Calculated properties

The v_Bi defect in skippenite (Bi2TeSe2) (R-3m) was studied in the study of a defect in HSE06 (with r2SCAN+rVV10's lattice and size correction), where its defect's donor level by HSE06, below the conduction-band bottom equals 0.64 eV, its defect's acceptor level by HSE06, above the valence-band top equals 0.53 eV and its defect's deepest level by HSE06, from the nearer band edge equals 0.53 eV.
smirnite (Bi2O2(TeO3)) (shells: O 2p) was studied in PBEsol-1/2 on O 2p, where its excess of the least direct gap over the band gap in PBEsol-1/2 on O 2p equals 0.00 eV.
Sr2Zn3As2O2 (I4/mmm) was studied in the study of doping limits (r2SCAN, against HSE06's band edges), where its n-type doping limit below the conduction-band bottom equals 0.41 eV, its p-type doping limit above the valence-band top equals 0.05 eV and its lower doping limit equals 0.05 eV.
Within rev-vdW-DF2, body-centered cubic sulfur hexafluoride is found to have a formation energy of -1.78 eV per atom.
When Cs2Cd3Te4 (Ibam) is measured, the band gap is 2.45 eV (direct) and the band gap is 2.45 eV (single crystal, direct, undoped). Cs2Cd3Te4 (Ibam) was studied in HSE06, where its calculated least direct gap equals 2.49 eV and its calculated band gap with spin-orbit coupling equals 2.24 eV.
Within r2SCAN, the (013) face of Tb2Co2Al (Immm) is found to have a surface energy of 1.39 J/m².
UH2Br2 (C2/m) was studied in r2SCAN+rVV10, where its density equals 7.40 g/cm³, its energy above competing phases equals 43 meV/atom and its cohesive energy equals 3.78 eV/atom.
Measurements on Y2Al (Pnma) find a density of 4.344 g/cm³ (X-ray density). Y2Al (Pnma) was studied in r2SCAN, where its density equals 4.24 g/cm³, its energy above competing phases equals -3 meV/atom, its cohesive energy equals 4.28 eV/atom and its states at Fermi level equals 0.78 per eV per atom.